DFT results

Sr2YTaO6 (space group P21/c), Ta on Y's site
functional: r2SCAN with HSE06 band edges
remark: further charges may be stable
(2+/+) double donor level above the valence band: 4.50 eV
(2+/+) double donor level below the conduction band: 0.98 eV

monoclinic Mg$_{5}$CdO$_{6}$ (space group C2/m, No. 12), $\mathrm{Li_{Cd}}$
functional: r2SCAN with HSE06 band edges
remark: further charges may be stable
acceptor ionization energy (0/-): 0.65 eV
(0/-) acceptor level below the conduction band: 3.91 eV

monoclinic Ge$_{3}$F$_{8}$ (space group P2$_{1}$/c, No. 14), $\mathrm{V_{F}}$, site 4e at 0.33 0.19 0.04
functional: DD-RSH-CAM
(+/-) transition level above the valence band: 4.37 eV
(+/-) transition level below the conduction band: 3.59 eV

triclinic Ga$_{27}$As$_{26}$N (space group P1, No. 1), $\mathrm{O_{As}}$, site 1a at 0.87 0.5 0.22
functional: HSE06
remark: further charges may be stable
(+/-) transition level above the valence band: 0.92 eV
(+/-) transition level below the conduction band: 0.15 eV

scheelite-type rubidium metaperiodate, $\mathrm{Cl_{O}}$
functional: HSE06
(+/-) transition level above the valence band: 2.60 eV
(+/-) transition level below the conduction band: 1.96 eV

orthorhombic Cu$_{2}$SiS$_{3}$ (space group Cmc2$_{1}$, No. 36), $\mathrm{V_{S}}$, site 8b at 0.16 0.18 0.38
functional: HSE06
remark: further charges may be stable
(0/2-) transition level above the valence band: 1.77 eV
(0/2-) transition level below the conduction band: 0.69 eV

orthorhombic AgCd$_{2}$GaS$_{4}$ (space group Pmn2$_{1}$, No. 31), $\mathrm{H_{i}}$
functional: r2SCAN with HSE06 band edges
(+/-) transition level above the valence band: 2.02 eV
(+/-) transition level below the conduction band: 0.20 eV

monoclinic palladium diselenide (PdSe$_{2}$) (space group P2$_{1}$/c, No. 14), $\mathrm{V_{Se}}$
functional: DD-RSH-CAM
acceptor ionization energy (0/-): 0.73 eV
(0/-) acceptor level below the conduction band: 0.35 eV

monoclinic Y$_{5}$ScN$_{6}$ (space group C2/m, No. 12), $\mathrm{S_{N}}$, site 8j at 0.24 0.34 0.75
functional: r2SCAN with HSE06 band edges
(+/0) donor level above the valence band: 1.07 eV
donor ionization energy (+/0): 0.00 eV

monoclinic Lu$_{6}$Ge$_{4}$O$_{17}$ (space group P2/c, No. 13), $\mathrm{Ge_{Lu}}$, site 4g at 0.33 0.41 0.69
functional: r2SCAN with HSE06 band edges
remark: further charges may be stable
(+/-) transition level above the valence band: 3.54 eV
(+/-) transition level below the conduction band: 1.84 eV

β-niobium(V) oxynitride, $\mathrm{V_{O}}$
functional: HSE06
remark: further charges may be stable
(2+/+) double donor level above the valence band: 2.13 eV
(2+/+) double donor level below the conduction band: 0.63 eV
(+/0) donor level above the valence band: 2.41 eV
donor ionization energy (+/0): 0.35 eV

cubic calcium indium oxide (CaIn$_{2}$O$_{4}$) (space group Fd$\bar{3}$m, No. 227), $\mathrm{In_{Ca}}$
functional: HSE06
remark: further charges may be stable
(+/0) donor level above the valence band: 3.51 eV
donor ionization energy (+/0): 0.05 eV